Calculated properties

Calculations on Ta2Cr3Ge (P63/mmc) with r2SCAN yield a 4p orbital population per Ge atom (occupied states) of 3.0 and an occupied Ge 4p band center relative to the Fermi level of -4.27 eV.